Calculated properties

RPBE//rev-vdW-DF2 gives the reaction CHOH* → CH* + OH* on Ni(111) a transition-state energy relative to the adsorbed reactant of 0.76 eV.
rev-vdW-DF2 gives MoO2F* → MoO2* + F* on Mo(110) precovered with 16.9 Si/nm² (1.12 nm² of surface per periodic cell) (remark: this method missed its lab check on clean surfaces' barriers; the surface itself rearranges; the layer rearranges into a higher form than its reference, and a lower one may exist; an adsorbed state may be short-lived; the barrier may be too high, as the path starts above the reactants' lowest state) a transition-state energy relative to the adsorbed reactant of 0.65 eV.
rev-vdW-DF2 predicts that the reaction Ni(CH2CHCH2)(Cp)* → Ni(CH2CCH2)(Cp)* + H* on Ni-terminated δ-Ni2Si(100) (axes b < a < c) (remark: this method missed its lab check; the barrier may be too low, as DFT didn't follow the whole path; DFT didn't follow the whole path) has a transition-state energy relative to the adsorbed reactant of 1.51 eV and an apparent activation barrier, referenced to the gas-phase reactant of -1.75 eV.
r²SCAN+rVV10//rev-vdW-DF2 predicts that the surface reaction SiH3I(a) → SiH2I(a) + H(a) on the Si termination of TiSi(210) (unit cell axes b < c < a) (remark: the same calculation in rev-vdW-DF2 missed its lab check; it probably has a faster way to split) has a transition-state energy relative to the adsorbed reactant of 0.22 eV and an apparent activation barrier, referenced to the gas-phase reactant of -1.60 eV.
rev-vdW-DF2 predicts that the reaction BCl* → B* + Cl* on Ru(0001) (remark: this method missed its lab check) has a transition-state energy relative to the adsorbed reactant of 0.61 eV.
r²SCAN+rVV10//rev-vdW-DF2 gives the elementary step Ta(CH3)3* + * → Ta(CH3)2* + CH3* on Al-terminated Al3Ta(110) (remark: the same calculation in rev-vdW-DF2 missed its lab check; the saddle has no imaginary mode on a rigid slab) a transition-state energy relative to the adsorbed reactant of 0.65 eV.
optB88-vdW//rev-vdW-DF2 gives the decomposition of surface-bound SiHF3 to surface-bound SiF3 and hydrogen adatom on Rh(211) (remark: the same calculation in rev-vdW-DF2 missed its lab check; the path may rise further; it probably has a faster way to split; only an estimate, as no saddle converged) a transition-state energy relative to the adsorbed reactant of 0.03 eV and an apparent activation barrier, referenced to the gas-phase reactant of -0.27 eV.
rev-vdW-DF2 gives CH2CHCH* -> CHCHCH* + H* on IrSi(011) with Si termination, in the b < a < c setting (remark: this method missed its lab check) a transition-state energy relative to the adsorbed reactant of 0.66 eV.
optB88-vdW//rev-vdW-DF2 gives the decomposition of surface-bound CH2CCH2 to surface-bound CH2CCH and hydrogen adatom on Ir(111) (remark: the same calculation in rev-vdW-DF2 missed its lab check) a transition-state energy relative to the adsorbed reactant of 0.50 eV and an apparent activation barrier, referenced to the gas-phase reactant of -2.01 eV.
rev-vdW-DF2 predicts that AlH3I_ads → AlH2I_ads + H_ads on aluminum-terminated theta-phase CuAl2(001) (remark: this method missed its lab check) has a transition-state energy relative to the adsorbed reactant of 0.65 eV.
rev-vdW-DF2 gives cyclo[CCHCHCHCH]* + * → cyclo[CCCHCHCH]* + H* on NiAl(110) (Al/Ni-terminated) (remark: this method missed its lab check) a transition-state energy relative to the adsorbed reactant of 0.70 eV.
r²SCAN+rVV10//rev-vdW-DF2 gives the decomposition of surface-bound CH3CH(CH2)NC(CH3)NCH(CH3)CH3 to surface-bound CH3CH(CH)NC(CH3)NCH(CH3)CH3 and hydrogen adatom on Co(0001) (remark: the same calculation in rev-vdW-DF2 missed its lab check; its magnetic state may differ from rev-vdW-DF2's) a transition-state energy relative to the adsorbed reactant of 0.83 eV.